Calculated properties

When the recoil ejection of SiF from the surface of H/Si(111) (initially one H atop each surface Si) with 2.6 × 10¹⁴ cm⁻² of the H replaced by F (SiF recoiling as a unit along the outward normal, bound to the surface by 3 Si–Si bonds, its Si initially 1.62 Å below the uppermost atom, 1.15 nm² supercell at 0 K) is calculated with r²SCAN+rVV10 on r²SCAN geometries (remark: the same calculation in r2SCAN missed its lab check on differences between elements' cohesive energies), the energy required to fully detach neutral SiF without re-optimisation of either fragment is 6.45 eV.